- InGaZnO4 (amorphous, low density, 4.75 g/cm³), Zn atom (neighbours O at 1.92, 1.97 and 2.00 Å; H at 1.65 Å; nearest metal Zn at 2.78 Å; 1.65 Å from the defect) at an O vacancy holding two H (charge 0; as two H on metals; the missing O was bonded to 1 Ga and 2 Zn; nearest metals Ga at 1.8 Å, Zn at 2.0 Å, Zn at 2.8 Å, In at 2.9 Å and Ga at 3.7 Å): HSE06 on r2SCAN geometries (remark: such values missed their lab check; a learned potential made the glass) ⁶⁷Zn quadrupolar coupling constant C_Q 21.1 MHz, quadrupolar asymmetry parameter η_Q 0.66